| compound | symmetry | system | method | remark | conduction-band effective mass [m_e] |
|---|---|---|---|---|---|
| CdMgZn₂Se₂S₂ | P3m1 | superlattice period 2 + 2 | LDA | - | 0.12 |
| PbBrCl (lead bromochloride) | P4̄2₁m | superlattice period 2 + 2 | PBE | doubtful | 0.57 |